{"formula": "In3NAsSb", "sg": "P3m1", "case": "-0.5% uniaxial strain along [1-100]", "xc": "MACE-MPA-0 (machine-learned potential)", "strain energy E_s [meV per atom]": 0.079, "stress along the uniaxial loading direction (positive for tension) [GPa]": -0.196}